Ni3SeO6 (space group R3) | LDA (remark: not the ground state) | largest spin moment on one atom: 1.511 μB